amorphous SiO2 with a methylated surface, used as a model of SiOCH, having 2.8 Si-CH3 and 1.4 OH per square nanometer, reaction O-H* + MoO2Cl2 → O-MoO2Cl* + HCl at a full inhibitor layer of acetic acid (bound by AcOH + OH* → C2H3O2* + H2O; 0.7 per nm²), lateral cell area 1.45 nm², under 10 Pa of gas
functional: transition-state theory on r2SCAN+rVV10
remark: not checked against measurements; one patch of a glass that a learned potential made; the slab may have a lower form; with estimated vibrations
base-10 logarithm of the product desorption rate constant in s⁻¹ at 400 °C: 12.9
log10 of the reaction probability at 400 °C: -8.9